Computed values

Y2CoNi4Si3 in P-4m2, No. 115, +2% strain along the [100] axis, no transverse cell relaxation by DFT (PBEsol) -> total magnetic moment per atom 0.21 μB per atom
MnCo5Ga4 in P4/mmm by DFT (PBEsol) -> transverse wave speed c_T in a polycrystalline solid 3.059 km s⁻¹, Debye temperature (elastic) 452.7 K
VCrGaC in P-3m1 by DFT (LDA) -> V/N 10.9 Å3/atom
C5H5NS3 in P-1, No. 2 by rVV10 -> V/N 12.7 Å3/atom